First-principles data

Sr₂RhAg₃Sn₄ (P4̄m2) / r2SCAN meta-GGA / volume-normalized absorption cross section of a small nanosphere in water (400–700 nm): 28 μm²/μm³ / volume-normalized absorption cross section of a small nanosphere in water (700–1350 nm): 4.8 μm²/μm³
Sc₆SnSe₃S₂ (C2/m) / r2SCAN meta-GGA / volume-normalized absorption cross section of a small nanosphere in water (400–700 nm): 26 μm²/μm³ / volume-normalized absorption cross section of a small nanosphere in water (700–1350 nm): 11 μm²/μm³
Zr₂TaZn (Pmmm) / r2SCAN meta-GGA / volume-normalized absorption cross section of a small nanosphere in water (400–700 nm): 14 μm²/μm³ / volume-normalized absorption cross section of a small nanosphere in water (700–1350 nm): 4.3 μm²/μm³
CaNi₂Al₃ (Cmcm) / r2SCAN meta-GGA / volume-normalized absorption cross section of a small nanosphere in water (400–700 nm): 17 μm²/μm³ / volume-normalized absorption cross section of a small nanosphere in water (700–1350 nm): 7.6 μm²/μm³
HoNiGa₄ (Cmcm) / r2SCAN meta-GGA / volume-normalized absorption cross section of a small nanosphere in water (400–700 nm): 12 μm²/μm³ / volume-normalized absorption cross section of a small nanosphere in water (700–1350 nm): 4.0 μm²/μm³
antiperovskite Pr3AlC (Pm-3m) / r2SCAN meta-GGA / volume-normalized absorption cross section of a small nanosphere in water (400–700 nm): 16 μm²/μm³ / volume-normalized absorption cross section of a small nanosphere in water (700–1350 nm): 5.9 μm²/μm³
Nb₂AuSn (P4/mmm) / r2SCAN meta-GGA / volume-normalized absorption cross section of a small nanosphere in water (400–700 nm): 15 μm²/μm³ / volume-normalized absorption cross section of a small nanosphere in water (700–1350 nm): 5.5 μm²/μm³
PdPtSn (P6₃/mmc) / r2SCAN meta-GGA / volume-normalized absorption cross section of a small nanosphere in water (400–700 nm): 21 μm²/μm³ / volume-normalized absorption cross section of a small nanosphere in water (700–1350 nm): 5.7 μm²/μm³
Sc₆Cu₅Ge (Immm) / r2SCAN meta-GGA / volume-normalized absorption cross section of a small nanosphere in water (400–700 nm): 20 μm²/μm³ / volume-normalized absorption cross section of a small nanosphere in water (700–1350 nm): 9.9 μm²/μm³
Ba₂AgAu₃As₄ (P4̄m2) / r2SCAN meta-GGA / volume-normalized absorption cross section of a small nanosphere in water (400–700 nm): 17 μm²/μm³ / volume-normalized absorption cross section of a small nanosphere in water (700–1350 nm): 9.7 μm²/μm³
MgPd₅Ga₂ (I4/mmm) / r2SCAN meta-GGA / volume-normalized absorption cross section of a small nanosphere in water (400–700 nm): 17 μm²/μm³ / volume-normalized absorption cross section of a small nanosphere in water (700–1350 nm): 3.1 μm²/μm³
TiW₆Cr (P4/mmm) / r2SCAN meta-GGA / volume-normalized absorption cross section of a small nanosphere in water (400–700 nm): 11 μm²/μm³ / volume-normalized absorption cross section of a small nanosphere in water (700–1350 nm): 4.0 μm²/μm³
NbRhGa (P6̄m2) / r2SCAN meta-GGA / volume-normalized absorption cross section of a small nanosphere in water (400–700 nm): 11 μm²/μm³ / volume-normalized absorption cross section of a small nanosphere in water (700–1350 nm): 3.5 μm²/μm³
Cu₂RhSeS₂ (C2/m) / r2SCAN meta-GGA / volume-normalized absorption cross section of a small nanosphere in water (400–700 nm): 20 μm²/μm³ / volume-normalized absorption cross section of a small nanosphere in water (700–1350 nm): 5.3 μm²/μm³
Ca6CuN (C2/m) / r2SCAN+rVV10 / volume-normalized absorption cross section of a small nanosphere in water (400–700 nm): 52 μm²/μm³ / volume-normalized absorption cross section of a small nanosphere in water (700–1350 nm): 11 μm²/μm³
Ca2NiGe2 (C2/m) / r2SCAN meta-GGA / volume-normalized absorption cross section of a small nanosphere in water (400–700 nm): 18 μm²/μm³ / volume-normalized absorption cross section of a small nanosphere in water (700–1350 nm): 7.9 μm²/μm³